Crystal & Space group & Case & Method & Remark & Result \\
\hline
Sc8Al7Au & I4/mmm & close pair & GGA-PBE & - & electronic DOS in a window of about ±0.4 eV centered on the Fermi energy 0.606 states/eV per atom \\
LuTiN$_2$ & P4/mmm, no. 123 & - & GGA-PBEsol & - & lattice constant a 3.165 angstrom; c-axis lattice parameter 4.440 angstrom \\
Ti3NbCN3 & R3m & (11-20) surface, 6.0 Å film & MACE-MPA-0 (machine-learned potential) & - & surface energy σ 2.52 J m-2 \\
Ge$_2$SiC (11$\bar{2}$0) & P3m1, no. 156 & 8.8 Å thick layer & LDA & - & E$_{vac}$ − E$_{CBM}$ 4.44 eV \\
Y$_4$As$_2$S$_3$ & P$\bar{6}$m2, no. 187 & - & r²SCAN & - & G$_H$ 33.39 GPa; E$_{Hill}$ 86.33 GPa; elastic modulus C$_{11}$ 122.0 GPa; elastic modulus C$_{12}$ 58.80 GPa; elastic modulus C$_{13}$ 31.21 GPa; elastic modulus C$_{33}$ 138.9 GPa \\
MgHfN$_2$ & I$\bar{4}$2d, no. 122 & - & GGA-PBE & - & lattice constant a 4.850 angstrom; c-axis lattice parameter 9.690 angstrom \\
ordered CdSe$_{0.8}$Te$_{0.2}$ & Cm, no. 8 & neutral Se vacancy (site 1 of 4), 30-atom supercell, elemental reference states & PW91 & doubtful: it includes the strain energy of another functional's geometry & defect formation energy 2.84 eV \\
MnP-type CrP (100) & - & 10.6 Å thick layer & PET-OMat-S (machine-learned potential) & - & surface energy σ 2.48 J m-2 \\
Pd$_4$Co$_2$Si$_3$ (010) & Amm2, no. 38 & 15.5 Å thick layer & GGA-PBE & - & vacuum work function 4.61 eV \\
MgGeNSb & P3m1, no. 156 & neutral native Ge interstitial, 36 atoms/cell & r²SCAN & - & electronic DOS in a window of about ±0.4 eV centered on the Fermi energy 0.082 states/eV per atom \\
Sn$_3$PbSe$_4$ & Pm$\bar{3}$m, no. 221 & Na-on-Pb substitution, 1 out of 4 & r²SCAN & doubtful: the cell's symmetry or starting geometry may have kept it from a lower structure & ⟨d⟩ from the doped site to its 6 NNs 2.980 angstrom \\
In$_2$GaPAs$_2$ & P3m1, no. 156 & neutral Ga antisite on the In site (next to 4 As), 24 atoms/cell & GGA-PBE & - & average outward breathing displacement of the defect's nearest neighbours -0.124 angstrom; largest atomic shift in the host crystal 0.160 angstrom \\
Ge$_5$Sn$_2$C$_5$ & Pm, no. 6 & - & GGA-PBEsol & - & electronic DOS in a window of about ±0.4 eV centered on the Fermi energy 0.225 states/eV per atom \\
ordered Cd$_{0.75}$Zn$_{0.25}$Te$_{0.75}$S$_{0.25}$ & R3m, no. 160 & - & PET-MAD-S 1.6+D3(BJ) (machine-learned potential) & - & G$_H$ 14.56 GPa; E$_{Hill}$ 39.54 GPa; maximum zone-centre phonon frequency ω$_{max}$ of the modelled cell 260.8 cm⁻¹; ΔE$_{mix}$ vs. P$\bar{4}$3m Cd$_3$ZnTe$_4$ and P$\bar{4}$3m Cd$_3$ZnS$_4$ 29.52 meV/atom; ν$_H$ 0.358; polycrystalline longitudinal sound velocity 3.422 km/s \\
BiSeCl (001) & Pnma, no. 62 & 15.6 Å thick layer & HSE06@PBE & - & E$_{vac}$ − E$_{CBM}$ 4.17 eV \\
ordered Ga$_{0.8}$Al$_{0.2}$P$_{0.4}$As$_{0.6}$ (11$\bar{2}$0) & R3m, no. 160 & 7.9 Å thick layer & r²SCAN & - & ionization potential (IP) 5.43 eV \\
ordered Sc$_{0.6}$Al$_{0.1}$Ga$_{0.3}$N & Amm2, no. 38 & - & GGA-PBE & - & theoretical E$_g$ 0.44 eV \\
BeAlGaO4 & P21/m & - & GGA-PBE & - & conduction-band effective mass 0.41 m_0 \\
half-Heusler LiCdAs & F-43m & (110) surface, 4.5 Å film & GGA-PBEsol & - & theoretical minimum direct band gap 1.043 eV \\
MnP & - & (001)-oriented slab, around 9 Å in thickness & GGA-PBEsol & - & electronic DOS in a window of about ±0.2 eV centered on the Fermi energy 0.642 states/eV per atom; spin polarisation near the Fermi level -37.92 %; highest spin moment of any atom 2.243 μB \\
CdZnSeTe & R3m & - & SevenNet-l3i5 (machine-learned potential) & - & ΔE$_f$ -0.57 eV per atom \\
ordered LaSe$_{0.75}$S$_{0.25}$ & Pm$\bar{3}$m, no. 221 & - & GGA-PBE & - & lattice constant a 6.055 angstrom \\
TiTa$_3$NbC$_5$ & R3m, no. 160 & Pb-on-Ta substitution (site 3 of 3), dopant: Pb, 16.7% & GGA-PBEsol & - & electronic DOS in a window of about ±0.4 eV centered on the Fermi energy 0.276 states/eV per atom \\
SnPb3Te4 & Pm-3m & neutral Pb-on-Sn antisite, 32-atom cell, from the pure elements & GGA-PBEsol & - & defect formation energy -0.20 eV \\
ordered In$_{0.5}$Ga$_{0.5}$Se & - & Cd-on-In substitution in a sheet, 1 out of 9 & HSE & doubtful & E$_{vac}$ − E$_{CBM}$ 5.71 eV \\
PtPdSi & F-43m & neutral Si-on-Pt antisite, 24-atom cell, from the pure elements & r²SCAN & - & defect formation energy 2.48 eV \\
Hf$_2$NbTa$_2$C$_5$ & Imm2, no. 44 & - & GGA-PBE & - & theoretical E$_g$ 0.00 eV \\
defect chalcopyrite MnGa$_2$S$_4$ & - & - & GGA-PBEsol & - & highest spin moment of any atom 4.477 μB \\
CoSi$_2$ & - & (110)-oriented slab, around 9 angstroms thick, outermost silicon swapped out for titanium & GGA-PBE & - & vacuum work function 4.31 eV \\
beta-NaFeO2-type MgSiN$_2$ (010) & - & 12.9 Å thick layer & PET-OMat-S (machine-learned potential) & - & surface energy σ 1.95 J m-2 \\
GeSb$_2$Te$_4$ & R3m, no. 160 & two-dimensional structure, 1L & HSE03 & doubtful & E$_{vac}$ − E$_{CBM}$ 4.17 eV \\
rammelsbergite (NiAs2) & Pnnm & (100) surface, 7.0 Å film & r²SCAN & doubtful: it includes the strain energy of another functional's geometry & surface energy σ 1.36 J m-2 \\